Calculated properties

1. Sc-Ag-Zn-Al compound Sc4AgZn2Al (C2): PET-MAD-S 1.6 (machine-learned potential) volume 19.2 Å^3/atom
2. silver copper aluminum telluride (Ag2CuAlTe4) (I-4): PET-MAD-S 1.6 (machine-learned potential) lowest optical-branch frequency at the BZ center (negative for an imaginary mode) 44.18 cm-1
3. Ti-Cu-In compound Ti3Cu2In3 (P-62m), +1.6% biaxial strain in (0001), no Poisson relaxation: HSE06 mean density of states in a window of roughly ±0.2 eV centred on E_F 0.377 states/eV per atom, spin polarisation in the vicinity of the Fermi level -74.83 %, highest spin moment of any atom 0.303 Bohr magnetons
4. ordered Cd0.25Zn0.75Se0.5Te0.5 (Pmm2): r2SCAN B_0 54 GPa